Computed values

A C atom (bonded to 2 H, O and C) of intact adsorbed SiMe3(OEt) on amorphous Al2O3 with 7.2 OH per nm² (coverage 0.90 per nm²) was studied in r²SCAN+rVV10 (remark: one small patch, and a learned potential made the glass; the surface is metastable, as it has a lower form), where its d(C–H) equals 1.09 Å, its d(C–O) equals 1.46 Å, its C–C bond length equals 1.51 Å and its perpendicular height above the outermost heavy atom of the adsorbate-free substrate equals 0.4 Å. Within r²SCAN+rVV10, a C atom (bonded to 3 H and C) of intact adsorbed butanal on dried amorphous SiO2, with strained, exposed Si and 1.4 free OH per nm² (coverage 0.69 per nm²) (remark: one small patch, and a learned potential made the glass; the surface is metastable, as it has a lower form; at best metastable, as a reacted form is lower) is found to have a d(C–H) of 1.09 Å, a C–C bond length of 1.52 Å and a perpendicular height above the outermost heavy atom of the adsorbate-free substrate of 1.6 Å. A C atom (in C7H20NSi, which has no bond to the surface; bonded to 3 H and Si; C-Si 1.87 Å) of reacted SiMe3(NEt2) (turned into C7H20NSi (with H from the slab, with no bond to the surface)) on Ru(0001)-(1×1)-H with H in all fcc hollows (adsorption density 0.99 nm⁻²) was studied in r²SCAN+rVV10 (remark: other products may be lower), where its d(C–H) equals 1.09 Å and its perpendicular height above the outermost heavy atom of the adsorbate-free substrate equals 6.3 Å. A C atom (bonded to 3 H and S) of intact adsorbed MeSH on bare Mo(110) (coverage 0.89 per nm²) was studied in r²SCAN+rVV10 (remark: at best metastable, as a reacted form is lower), where its d(C–H) equals 1.09 Å, its d(C–S) equals 1.83 Å and its perpendicular height above the outermost heavy atom of the adsorbate-free substrate equals 3.4 Å. Within r²SCAN+rVV10, a C atom (in C9H24HfN3; bonded to 3 H and N; one of 3 alike) of the adsorbed product of the step Si-H* + Hf(NEtMe)4 → Si-Hf(NEtMe)3* + HNEtMe on Si(100)-(2×1), with one H on each dimer atom (coverage 0.85 per nm²) (remark: the product may have lower forms) is found to have a d(C–H) of 1.10 Å, a d(C–N) of 1.45 Å and a perpendicular height above the outermost heavy atom of the adsorbate-free substrate of 2.5 Å. Within r²SCAN+rVV10, a C atom (bonded to H, 2 C and Hf; one of 5 alike) of intact adsorbed HfCp(NMe2)3 on hydroxylated monoclinic HfO$_{2}$($\bar{1}$11) surface (2.3 terminal OH/nm², 2.3 bridging OH/nm²) (adsorption density 0.76 nm⁻²) is found to have a d(C–H) of 1.08 Å, a C–C bond length of 1.41 Å, a d(C–Hf) of 2.53 Å and a perpendicular height above the outermost heavy atom of the adsorbate-free substrate of 3.2 Å. A C atom (in C2H4O; bonded to H, O and C, and to N of the surface) of reacted MeCHO (turned into C2H6NO (with NH2 from the slab, on Si)) on β-Si$_{3}$N$_{4}$(0001) surface with 6.0 NH$_{2}$ and 6.0 NH groups per nm² (adsorption density 0.67 nm⁻²) was studied in r²SCAN+rVV10 (remark: other products may be lower), where its d(C–H) equals 1.09 Å, its d(C–O) equals 1.44 Å, its C–C bond length equals 1.52 Å, its r(C_ads–N_surf) equals 1.44 Å and its perpendicular height above the outermost heavy atom of the adsorbate-free substrate equals 0.9 Å. A C atom (bonded to H, O and 2 C) of intact adsorbed AlMe2(OiPr) on Ir(111) slab with a p(2×2) array of O adatoms in threefold fcc positions (¼ monolayer) (adsorption density 0.98 nm⁻²) was studied in r²SCAN+rVV10 (remark: at best metastable, as a reacted form is lower), where its d(C–H) equals 1.09 Å, its d(C–O) equals 1.47 Å, its C–C bond length equals 1.52 Å and its perpendicular height above the outermost heavy atom of the adsorbate-free substrate equals 1.9 Å.